Calculated properties

According to r²SCAN+rVV10, RbYO2 in P63/mmc has a net spin moment of 0.00 Bohr magnetons per atom.
At the r²SCAN+rVV10 level, ZnBa$_2$Si$_3$ in P-6m2, hexagonal shows a net spin moment of 0.00 Bohr magnetons per atom.
At the DFT-r2SCAN level, K4ZnO2S in No. 65 shows a net spin moment of 0.00 Bohr magnetons per atom.
According to r²SCAN+rVV10, monazite-type VLaO$_4$ has a net spin moment of 0.00 Bohr magnetons per atom.
According to r²SCAN+D4, N$_2$O$_4$Cl$_2$F$_4$ in P1, triclinic has a net spin moment of 0.00 Bohr magnetons per atom.
According to DFT-r2SCAN, ordered ScHf$_{0.5}$Zr$_{0.5}$Sb in P-4m2, tetragonal has a net spin moment of 0.00 Bohr magnetons per atom.
According to DFT-r2SCAN, SnPt$_5$P in P4/mmm, tetragonal has a net spin moment of 0.00 Bohr magnetons per atom.
According to rev-vdW-DF2, ice VIII (H$_2$O) in I4$_1$/amd, tetragonal has a net spin moment of 0.00 Bohr magnetons per atom.
At the DFT-HSE06 level, HgAs2O6 in P-31m shows a net spin moment of 0.00 Bohr magnetons per atom.
At the r²SCAN+rVV10 level, RbZn2Bi2 in P4/nmm shows a net spin moment of 0.00 Bohr magnetons per atom.
According to DFT-r2SCAN, Al$_2$MgO$_4$ in R32, rhombohedral has a net spin moment of 0.00 Bohr magnetons per atom.
At the r²SCAN+rVV10 level, CdSbSe$_2$I in C2/m, monoclinic shows a net spin moment of 0.00 Bohr magnetons per atom.